Simulation summary

Within rev-vdW-DF2, Si/Ti-terminated C54-TiSi2(131) with one Si atom 0.5 Å below the surface replaced by Cl (unit cell with a < b < c, Cl leaves the site during geometry optimization) (remark: metastable, as the impurity lies lower away from the site) is found to have a vertical position of Cl above the clean surface's outermost atoms of 1.02 Å, a displacement Δr of Cl from its nominal lattice site of 1.81 Å, a distance from the chlorine atom to its nearest titanium neighbor of 2.56 Å, a distance from the chlorine atom to its nearest silicon neighbor of 2.74 Å, a Bader charge on Cl of -0.69 e and a maximum displacement of the host atoms of 1.18 Å.